DFT results

Within r²SCAN+rVV10, YRu2P2 (space group Fmmm) is found to have a density of states N(E) averaged over approximately E_F ± 0.4 eV of 0.348 states/eV per atom. Within MACE-MPA-0 (machine-learned potential), FeGa2S4 (space group P-42m) (remark: not the ground state) is found to have a formation energy per atom of -0.6 eV atom⁻¹. HfSn2PtS8 (space group C2/m) (+1.5% equibiaxial strain in (100)) was studied in PET-OMAD-S (machine-learned potential), where its average volume per atom equals 22 Å³/atom. HfTaAl (space group Ima2) was studied in MACE-MPA-0 (machine-learned potential) (remark: doubtful: it relaxed to a cell whose proportions differ from the given one's by over 8%), where its K_0 equals 145 GPa. Fe3Rh (space group Pm-3m) was studied in PET-OMat-S (machine-learned potential) (remark: not the ground state), where its average volume per atom equals 12 Å³/atom. GdTmIn (space group P63/mmc) was studied in DFT (LDA), where its density of states N(E) averaged over approximately E_F ± 0.4 eV equals 4.080 states/eV per atom, its spin polarization ratio near the Fermi energy equals -84.77 % and its maximum local spin moment equals 6.905 Bohr magnetons. Within PET-MAD-S 1.6 (machine-learned potential), InGaAlP3 (space group Cmc21) is found to have a shear modulus (VRH average) of 41.35 GPa, a Hill Young's modulus E_H of 104.7 GPa, a Poisson's ratio (Hill) of 0.266, a calculated Vickers hardness (empirical relation) of 6.245 GPa, a polycrystalline longitudinal elastic wave velocity v_l of 5.830 km/s and an isotropic aggregate V_S of 3.291 km/s. SrBiBS4 (space group C2/m) ((100) in-plane biaxial strain of +2.4%, no out-of-plane cell relaxation) was studied in DFT (PBEsol), where its frequency of the lowest Γ-point optical mode (negative values denote imaginary frequencies) equals -36.80 cm⁻¹, its mean clamped-ion dielectric constant equals 7.286 and its directionally averaged long-wavelength refractive index equals 2.699. KTiF2Cl2 (space group P4/mmm) was studied in r²SCAN-L, where its formation energy per atom equals -2.7 eV atom⁻¹. Within DFT (r2SCAN), Pt6CdAg3 (space group Pm) is found to have an average volume per atom of 16 Å³/atom. ZnTe (ε = +1.6% along [111], all other strain components zero) was studied in bond-order (force field), where its E_strained − E_unstrained equals 1.944 meV per atom and its stress along the uniaxial loading direction (positive for tension) equals 1.391 GPa. Within r²SCAN-L, LaSc3S4 (space group Pm-3m) is found to have an average volume per atom of 20 Å³/atom.